Within DFT-r2SCAN, Ta2NbV3N6 (P-6) is found to have a density of states within about 0.4 eV of the Fermi energy of 0.243 states/eV per atom.

Within DFT-HSE06, a neutral Au vacancy (4-fold site) in SrAu6Ga4 (P-6m2) (33-atom cell) is found to have a density of states within about 0.4 eV of the Fermi energy of 0.304 states/eV per atom.

Within DFT (LDA), CsK3NiO4 (Cm) is found to have a density of states within about 0.4 eV of the Fermi energy of 0.650 states/eV per atom, a degree of spin polarisation around EF of -82.41 % and a largest local spin magnetic moment μ_spin of 0.855 μ_B.

A neutral C vacancy (site 1 of 4) in HfTi5C3 (C2/m) (36-atom cell) was studied in DFT-HSE06, where its density of states within about 0.4 eV of the Fermi energy equals 0.461 states/eV per atom.